DFT results

Na5InO4 (Pbca) / r2SCAN shifted to the HSE06 gap / static refractive index n(0): 1.69 / electronic contribution to the dielectric constant: 2.85 / 589 nm refractive index: 1.75 / Δn(λ → ∞): 0.016 / 589 nm birefringence: 0.016 / Abbe number (ν_d): 13
BiNa₂Cs₄As (P6̄m2) / r2SCAN+rVV10 shifted to the HSE06 gap / static refractive index n(0): 2.74 / electronic contribution to the dielectric constant: 7.49 / 589 nm refractive index: 3.03 / Δn(λ → ∞): 0.123 / 589 nm birefringence: 0.346 / photon energy at which the direct absorption coefficient reaches 1 μm⁻¹: 1.07 eV
Np₃LiK₄O₁₂ (Im3̄m) / r2SCAN shifted to the HSE06 gap / static refractive index n(0): 1.96 / electronic contribution to the dielectric constant: 3.84 / 589 nm refractive index: 2.01 / Abbe number (ν_d): 25 / photon energy at which the direct absorption coefficient reaches 1 μm⁻¹: 4.28 eV / theoretical absorption threshold measured from the band-gap energy: 1.32 eV
MnLi₃Na₃Cl₈ (R3̄m) / r2SCAN+U shifted to the HSE06 gap / static refractive index n(0): 1.65 / electronic contribution to the dielectric constant: 2.73 / 589 nm refractive index: 1.67 / Δn(λ → ∞): 0.003 / 589 nm birefringence: 0.004 / Abbe number (ν_d): 50
NpTh₄S₁₀ (I4/m) / r2SCAN shifted to the HSE06 gap / static refractive index n(0): 2.62 / electronic contribution to the dielectric constant: 6.85 / 589 nm refractive index: 2.81 / Δn(λ → ∞): 0.003 / 589 nm birefringence: 0.011 / photon energy at which the direct absorption coefficient reaches 1 μm⁻¹: 2.45 eV
BaZnC₂O₆ (R3̄) / r2SCAN shifted to the HSE06 gap / static refractive index n(0): 1.69 / electronic contribution to the dielectric constant: 2.86 / 589 nm refractive index: 1.71 / Δn(λ → ∞): 0.168 / 589 nm birefringence: 0.178 / Abbe number (ν_d): 61
CaSr₂P₂ (Ibam) / r2SCAN+rVV10 shifted to the HSE06 gap / static refractive index n(0): 2.57 / electronic contribution to the dielectric constant: 6.63 / 589 nm refractive index: 3.08 / Δn(λ → ∞): 0.119 / 589 nm birefringence: 0.108 / photon energy at which the direct absorption coefficient reaches 1 μm⁻¹: 2.01 eV
Ba3AgTa2O9 (C2/m) / r2SCAN shifted to the HSE06 gap / static refractive index n(0): 2.24 / electronic contribution to the dielectric constant: 5.01 / 589 nm refractive index: 2.92 / Δn(λ → ∞): 0.180 / 589 nm birefringence: 0.485 / photon energy at which the direct absorption coefficient reaches 1 μm⁻¹: 2.03 eV
AlCdAsSe (R3m) / r2SCAN+rVV10 shifted to the HSE06 gap / static refractive index n(0): 2.68 / electronic contribution to the dielectric constant: 7.20 / 589 nm refractive index: 3.00 / Δn(λ → ∞): 0.071 / 589 nm birefringence: 0.044 / photon energy at which the direct absorption coefficient reaches 1 μm⁻¹: 2.09 eV
KSrLaBr6 (P-31c) / r2SCAN+rVV10 shifted to the HSE06 gap / static refractive index n(0): 1.70 / electronic contribution to the dielectric constant: 2.88 / 589 nm refractive index: 1.72 / Δn(λ → ∞): 0.021 / 589 nm birefringence: 0.022 / Abbe number (ν_d): 36
DyKCs₂Cl₆ (Fm3̄m) / r2SCAN+rVV10 shifted to the HSE06 gap (remark: 4f levels left out) / static refractive index n(0): 1.63 / electronic contribution to the dielectric constant: 2.67 / 589 nm refractive index: 1.66 / Abbe number (ν_d): 45 / photon energy at which the direct absorption coefficient reaches 1 μm⁻¹: 6.79 eV / theoretical absorption threshold measured from the band-gap energy: 0.17 eV
Ca3Pa2MgP6 (C2/m) / r2SCAN shifted to the HSE06 gap / static refractive index n(0): 3.33 / electronic contribution to the dielectric constant: 11.1 / 589 nm refractive index: 4.37 / Δn(λ → ∞): 0.258 / 589 nm birefringence: 0.702 / photon energy at which the direct absorption coefficient reaches 1 μm⁻¹: 1.66 eV
UHg₂TlBr₆ (Fm3̄m) / r2SCAN+U shifted to the HSE06 gap / static refractive index n(0): 2.02 / electronic contribution to the dielectric constant: 4.09 / 589 nm refractive index: 2.08 / photon energy at which the direct absorption coefficient reaches 1 μm⁻¹: 1.68 eV / theoretical absorption threshold measured from the band-gap energy: 0.04 eV / photon energy at which the direct absorption coefficient reaches 10 μm⁻¹: 2.71 eV
hexagonal perovskite Nb₆CoBa₈O₂₄ / r2SCAN+U shifted to the HSE06 gap / static refractive index n(0): 2.16 / electronic contribution to the dielectric constant: 4.66 / 589 nm refractive index: 2.22 / Δn(λ → ∞): 0.070 / 589 nm birefringence: 0.076 / Abbe number (ν_d): 24
Ac₂CeCaP₄ (P2/m) / r2SCAN+rVV10 shifted to the HSE06 gap / static refractive index n(0): 3.93 / electronic contribution to the dielectric constant: 15.4 / 589 nm refractive index: 3.00 / Δn(λ → ∞): 0.206 / 589 nm birefringence: 0.294 / photon energy at which the direct absorption coefficient reaches 1 μm⁻¹: 0.50 eV
C₁₂H₈CuN₂O₄ (Cc) / r2SCAN+rVV10 shifted to the HSE06 gap / static refractive index n(0): 1.62 / electronic contribution to the dielectric constant: 2.64 / 589 nm refractive index: 1.65 / Δn(λ → ∞): 0.068 / 589 nm birefringence: 0.075 / Abbe number (ν_d): 33
Cs2LiTi3F12 (R-3m) / r2SCAN+U shifted to the HSE06 gap / static refractive index n(0): 1.51 / electronic contribution to the dielectric constant: 2.27 / 589 nm refractive index: 1.52 / Δn(λ → ∞): 0.052 / 589 nm birefringence: 0.053 / Abbe number (ν_d): 53
RbNaNpCl6 (P-31c) / r2SCAN+rVV10 shifted to the HSE06 gap / static refractive index n(0): 1.63 / electronic contribution to the dielectric constant: 2.64 / 589 nm refractive index: 1.65 / Δn(λ → ∞): 0.007 / 589 nm birefringence: 0.008 / Abbe number (ν_d): 37
NbFr₅O₄F₂ (Amm2) / r2SCAN+rVV10 shifted to the HSE06 gap / static refractive index n(0): 1.73 / electronic contribution to the dielectric constant: 2.99 / 589 nm refractive index: 1.75 / Δn(λ → ∞): 0.012 / 589 nm birefringence: 0.013 / Abbe number (ν_d): 45
HoErO₂CN₂ (P3m1) / r2SCAN shifted to the HSE06 gap / static refractive index n(0): 1.95 / electronic contribution to the dielectric constant: 3.79 / 589 nm refractive index: 1.98 / Δn(λ → ∞): 0.329 / 589 nm birefringence: 0.359 / Abbe number (ν_d): 39
SnBeN₂ (Pna2₁) / r2SCAN shifted to the HSE06 gap / static refractive index n(0): 2.38 / electronic contribution to the dielectric constant: 5.66 / 589 nm refractive index: 2.50 / Δn(λ → ∞): 0.060 / 589 nm birefringence: 0.075 / photon energy at which the direct absorption coefficient reaches 1 μm⁻¹: 2.62 eV
SnAgYSe₃ (Cmcm) / r2SCAN shifted to the HSE06 gap / static refractive index n(0): 3.24 / electronic contribution to the dielectric constant: 10.5 / 589 nm refractive index: 3.93 / Δn(λ → ∞): 0.259 / 589 nm birefringence: 0.373 / photon energy at which the direct absorption coefficient reaches 1 μm⁻¹: 2.26 eV
BiAcCa₂O₆ (R3) / r2SCAN shifted to the HSE06 gap / static refractive index n(0): 1.99 / electronic contribution to the dielectric constant: 3.95 / 589 nm refractive index: 2.05 / Δn(λ → ∞): 0.038 / 589 nm birefringence: 0.043 / Abbe number (ν_d): 19
Cs3Rb2AuBi2 (R-3m) / r2SCAN shifted to the HSE06 gap+SOC / static refractive index n(0): 2.80 / electronic contribution to the dielectric constant: 7.84 / 589 nm refractive index: 3.41 / Δn(λ → ∞): 0.569 / 589 nm birefringence: 0.999 / photon energy at which the direct absorption coefficient reaches 1 μm⁻¹: 1.26 eV
C₇H₇NO₆Sr (P1̄) / r2SCAN+rVV10 shifted to the HSE06 gap / static refractive index n(0): 1.70 / electronic contribution to the dielectric constant: 2.88 / 589 nm refractive index: 1.73 / Δn(λ → ∞): 0.273 / 589 nm birefringence: 0.303 / Abbe number (ν_d): 30
Mg₂CaCs₃Br₉ (P3̄m1) / r2SCAN+rVV10 shifted to the HSE06 gap / static refractive index n(0): 1.80 / electronic contribution to the dielectric constant: 3.23 / 589 nm refractive index: 1.83 / Δn(λ → ∞): 0.000 / 589 nm birefringence: 0.000 / Abbe number (ν_d): 35
MoVSrO₆ (P1) / r2SCAN+U shifted to the HSE06 gap / static refractive index n(0): 2.11 / electronic contribution to the dielectric constant: 4.45 / 589 nm refractive index: 2.20 / Δn(λ → ∞): 0.284 / 589 nm birefringence: 0.346 / photon energy at which the direct absorption coefficient reaches 1 μm⁻¹: 2.64 eV
ScMnCl₅ (C2/c) / r2SCAN+U+rVV10 shifted to the HSE06 gap / static refractive index n(0): 1.80 / electronic contribution to the dielectric constant: 3.24 / 589 nm refractive index: 1.84 / Δn(λ → ∞): 0.030 / 589 nm birefringence: 0.032 / Abbe number (ν_d): 27
PuAgCl₆ (R3̄) / r2SCAN+rVV10 shifted to the HSE06 gap / static refractive index n(0): 2.61 / electronic contribution to the dielectric constant: 6.83 / 589 nm refractive index: 2.16 / Δn(λ → ∞): 0.130 / 589 nm birefringence: 0.220 / photon energy at which the direct absorption coefficient reaches 1 μm⁻¹: 1.14 eV
Rb₂H₂Te (C2/c) / r2SCAN+rVV10 shifted to the HSE06 gap / static refractive index n(0): 1.88 / electronic contribution to the dielectric constant: 3.54 / 589 nm refractive index: 1.98 / Δn(λ → ∞): 0.032 / 589 nm birefringence: 0.042 / Abbe number (ν_d): 12
C₁₃H₁₆N₂O₆ (P1̄) / r2SCAN+rVV10 shifted to the HSE06 gap / static refractive index n(0): 1.65 / electronic contribution to the dielectric constant: 2.72 / 589 nm refractive index: 1.68 / Δn(λ → ∞): 0.216 / 589 nm birefringence: 0.249 / Abbe number (ν_d): 31
SnUIn₂O₈ (Cmmm) / r2SCAN shifted to the HSE06 gap / static refractive index n(0): 2.05 / electronic contribution to the dielectric constant: 4.18 / 589 nm refractive index: 2.10 / Δn(λ → ∞): 0.162 / 589 nm birefringence: 0.175 / Abbe number (ν_d): 26